Computed values

adsorbed AlH(CH₃)Cl → adsorbed Al(CH₃)Cl + adsorbed H on θ-CuAl₂(101) with Al/Cu termination / rev-vdW-DF2 / breaking Al-H bond distance at the TS: 2.70 Å / magnitude of the TS imaginary frequency with the slab atoms held fixed: 189 cm^-1 / Bader charge on the adsorbate in the transition state (net): -0.20 e / change in forward activation energy on including zero-point energy: -0.06 eV